Simulation summary

Task: estimate the r2SCAN meta-GGA result for an Er dopant on a Cd site (ErCd) in NaCl-type CdSe (site fraction 1/16).
Answer: total spin moment per cell 2.705 μ_B and maximum atom-resolved spin moment 2.607 μ_B

Task: estimate the SCAN result for a neutral Te monovacancy (VTe) (site 1 of 4) in RbSc<sub>5</sub>Te<sub>8</sub> (space group #12) (supercell size: 28 atoms) (remark: doubtful: the moment doesn't fit the electron count, so bands are partly filled on this k-mesh).
Answer: total spin moment per cell 1.314 μ_B and maximum atom-resolved spin moment 0.199 μ_B

Q: What does vdW-DF-cx give for an Ir dopant on a Ca site (IrCa) in K2NiF4-type Ca<sub>2</sub>SiO<sub>4</sub> (site fraction 1/10)?
A: The total spin moment per cell is 1 μ_B and the maximum atom-resolved spin moment is 0.772 μ_B.

Q: What does DFT-LDA give for a Sn dopant on an Al site (SnAl) in AgAlSiS<sub>4</sub> (space group #82) (site fraction 1/5)?
A: The total spin moment per cell is 0.922 μ_B and the maximum atom-resolved spin moment is 0.174 μ_B.

Task: estimate the EV93 result for an As dopant on an O site (AsO) (site 2 of 3) in alpha-ZnSO<sub>4</sub> (with 6.25% arsenic).
Answer: total spin moment per cell 1.002 μ_B and maximum atom-resolved spin moment 0.418 μ_B

Q: What does BLYP give for La substituting for Sr in SrHOI (space group C2/m) (1 in 8) (remark: doubtful: the moment doesn't fit the electron count, so bands are partly filled on this k-mesh)?
A: The total spin moment per cell is 0.887 μ_B and the maximum atom-resolved spin moment is 0.384 μ_B.

Q: What does r2SCAN meta-GGA give for neutral Ti on the Na site (TiNa) in Na<sub>2</sub>TiF<sub>6</sub> (space group #162) (supercell size: 27 atoms)?
A: The total spin moment per cell is 3 μ_B.

Q: What does DFT-LDA give for a C dopant on a Se site (CSe) in PbSe<sub>2</sub> (space group #140) (with 6.25% carbon) (remark: doubtful)?
A: The total spin moment per cell is 0.247 μ_B and the maximum atom-resolved spin moment is 0.078 μ_B.

Q: What does MS0 give for a neutral As monovacancy (VAs) (site 4 of 4) in Ga<sub>2</sub>Al<sub>2</sub>PAs<sub>3</sub> (space group #8) (supercell size: 32 atoms) (remark: doubtful)?
A: The total spin moment per cell is 0.333 μ_B and the maximum atom-resolved spin moment is 0.030 μ_B.

Q: What does HSE06 hybrid DFT give for a neutral As monovacancy (VAs) (site 2 of 2) in Al<sub>2</sub>AsSb (space group #156) (supercell size: 32 atoms) (remark: doubtful)?
A: The total spin moment per cell is 0.500 μ_B and the maximum atom-resolved spin moment is 0.038 μ_B.

Task: estimate the DFT (PBEsol) result for N substituting for O (site 5 of 5) in Co2B2O5 (space group P-1) (1 in 20) (remark: doubtful: it relaxed to a cell whose proportions differ from the given one's by over 8%).
Answer: total spin moment per cell 23 μ_B and maximum atom-resolved spin moment 2.542 μ_B

Q: What does r²SCAN+D3(BJ) give for a P dopant on a Ge site (PGe) in Mg<sub>2</sub>GeO<sub>4</sub> (space group #227) (site fraction 1/8) (remark: doubtful)?
A: The total spin moment per cell is 0.405 μ_B and the maximum atom-resolved spin moment is 0.012 μ_B.

Task: estimate the DFT (PBEsol) result for a neutral Fe monovacancy (VFe) (site 1 of 2) in ZnFePO<sub>5</sub> (space group #2) (supercell size: 32 atoms).
Answer: total spin moment per cell 4 μ_B and maximum atom-resolved spin moment 2.947 μ_B

Q: What does SCAN+rVV10 give for a neutral La monovacancy (VLa) (site 1 of 4) in La<sub>4</sub>Y<sub>2</sub>O<sub>9</sub> (space group #8) (supercell size: 30 atoms)?
A: The total spin moment per cell is 3 μ_B and the maximum atom-resolved spin moment is 0.611 μ_B.

Q: What does r²SCAN+rVV10 give for Si substituting for N (next to 2 Ge and 1 Hf) in HfGeN2O (space group Cm) (1 in 14)?
A: The total spin moment per cell is 1 μ_B and the maximum atom-resolved spin moment is 0.349 μ_B.

Task: estimate the r2SCAN meta-GGA result for a Rh dopant on a Si site (RhSi) in Si<sub>2</sub>CN<sub>4</sub> (space group #41) (with 6.25% rhodium).
Answer: total spin moment per cell 1 μ_B and maximum atom-resolved spin moment 0.400 μ_B

Task: estimate the r2SCAN meta-GGA result for a neutral Y monovacancy (VY) (site 3 of 3) in Y<sub>2</sub>Se<sub>3</sub> (space group #12) (supercell size: 30 atoms).
Answer: total spin moment per cell 1 μ_B and maximum atom-resolved spin moment 0.496 μ_B

Q: What does DFT-LDA give for an As dopant on a S site (AsS) (2-fold site) in NaBS<sub>2</sub> (space group #167) (site fraction 1/24)?
A: The total spin moment per cell is 1 μ_B and the maximum atom-resolved spin moment is 0.667 μ_B.

Task: estimate the HSE12 result for a neutral Ga-on-Fe antisite in Mn6FeGaN2 (space group Fm-3m) (40-atom cell).
Answer: total spin moment per cell 98.04 μ_B and maximum atom-resolved spin moment 3.635 μ_B

Q: What does DFT (PBEsol) give for a neutral N monovacancy (VN) (site 2 of 3) in Ga<sub>2</sub>AlN<sub>3</sub> (space group #115) (supercell size: 48 atoms) (remark: doubtful: the moment doesn't fit the electron count, so bands are partly filled on this k-mesh)?
A: The total spin moment per cell is 0.554 μ_B and the maximum atom-resolved spin moment is 0.045 μ_B.

Task: estimate the HSE06 hybrid DFT result for a Cr dopant on a vanadium site (Cr<sub>V</sub>) in Nb<sub>3</sub>VS<sub>6</sub> (space group #182) (site fraction 1/4).
Answer: total spin moment per cell 9.08 μ_B and maximum atom-resolved spin moment 2.889 μ_B

Task: estimate the vdW-DF-cx result for a Mg dopant on a Ga site (MgGa) (3-fold site) in FeGa<sub>3</sub> (space group #136) (site fraction 1/24).
Answer: total spin moment per cell 1 μ_B and maximum atom-resolved spin moment 0.530 μ_B

Task: estimate the TASK result for a neutral Ti monovacancy (VTi) in NaAu<sub>3</sub>TiTe<sub>4</sub> (space group #215) (supercell size: 36 atoms) (remark: doubtful: the moment doesn't fit the electron count, so bands are partly filled on this k-mesh).
Answer: total spin moment per cell 2.445 μ_B and maximum atom-resolved spin moment 0.246 μ_B

Task: estimate the DFT (PBEsol) result for a Li dopant on a Pt site (LiPt) in Cs<sub>3</sub>PtH<sub>5</sub> (space group #127) (site fraction 1/4).
Answer: total spin moment per cell 0.999 μ_B and maximum atom-resolved spin moment 0.092 μ_B

Task: estimate the r2SCAN meta-GGA result for Zr substituting for V in NaCaVO4 (space group Cmcm) (1 in 4).
Answer: total spin moment per cell 1 μ_B and maximum atom-resolved spin moment 0.329 μ_B

Task: estimate the DFT-LDA result for a neutral P monovacancy (VP) (site 1 of 3) in Al<sub>2</sub>PAs (space group #5) (supercell size: 36 atoms) (remark: doubtful).
Answer: total spin moment per cell 0.152 μ_B and maximum atom-resolved spin moment 0.009 μ_B

Q: What does r2SCAN meta-GGA give for a neutral Co monovacancy (VCo) in AuCoO<sub>2</sub> (space group #194) (supercell size: 32 atoms) (remark: doubtful: the moment doesn't fit the electron count, so bands are partly filled on this k-mesh)?
A: The total spin moment per cell is 2.538 μ_B and the maximum atom-resolved spin moment is 0.456 μ_B.

Task: estimate the BEEF-vdW result for Cr substituting for Mn in Li2MnSnSe4 (space group I-4) (1 in 4).
Answer: total spin moment per cell 1 μ_B and maximum atom-resolved spin moment 4.253 μ_B

Q: What does r2SCAN meta-GGA give for a neutral K monovacancy (VK) in K<sub>2</sub>SrCr<sub>2</sub>O<sub>8</sub> (space group #166) (supercell size: 26 atoms)?
A: The total spin moment per cell is 0.994 μ_B and the maximum atom-resolved spin moment is 0.220 μ_B.

Q: What does r2SCAN meta-GGA give for a neutral Zn monovacancy (VZn) (site 4 of 6) in Zn<sub>3</sub>SSe<sub>2</sub> (space group #156) (supercell size: 36 atoms) (remark: doubtful)?
A: The total spin moment per cell is 0.285 μ_B and the maximum atom-resolved spin moment is 0.045 μ_B.

Q: What does SCAN+rVV10 give for a Re dopant on an In site (ReIn) (site 1 of 2) in epsilon-InSe (with 6.25% rhenium) (remark: doubtful: the moment doesn't fit the electron count, so bands are partly filled on this k-mesh)?
A: The total spin moment per cell is 1.778 μ_B and the maximum atom-resolved spin moment is 1.206 μ_B.

Task: estimate the r2SCAN meta-GGA result for a Sn dopant on a Hg site (SnHg) in stannite Cu<sub>2</sub>HgSiTe<sub>4</sub> (space group #121) (site fraction 1/4) (remark: doubtful).
Answer: total spin moment per cell 0.222 μ_B and maximum atom-resolved spin moment 0.028 μ_B